Calculated properties

A neutral W vacancy (site 2 of 3) in Ti2W3C2N3 in P3m1 (40-atom cell) was studied in PBEsol, where its mean outward shift of the defect site's first shell of neighbours equals 0.087 Å and its largest shift of a host atom equals 0.533 Å. La2Rh2In(100) in P4/mbm, no. 127 (7.6 Å film) was studied in r2SCAN+SOC, where its work function equals 2.19 eV. Within HSE06+D3(BJ), a free-standing 2D crystal of HfZr2S3Se3 in Cm, no. 8 (1 layer) (remark: doubtful) is found to have an electron affinity of 4.87 eV. Within r²SCAN, Ti substituting for Ca in Ca2MgAg4Al3 in P-4m2 (12.5% Ti) is found to have a density of states within about 0.4 eV of the Fermi level of 0.436 states/eV per atom. Mg5S4Te in I4/m, no. 87 was studied in r²SCAN, where its hole mass (harmonic mean over directions) equals 0.879 m_e. Ag2HgGeS2Se2(110) in Fmm2, no. 42 (11.5 Å film) was studied in optPBE-vdW, where its calculated smallest direct gap equals 0.952 eV. Within SevenNet-0 (machine-learned potential), InCuGa2O4(11-20) in P-6m2, no. 187 (4.5 Å film) is found to have a surface energy of 0.75 J/m². Within HSE06, the (010) surface of Ag2HgGeSSe3 in Cm (4.1 Å film) is found to have a calculated band gap of 2.80 eV.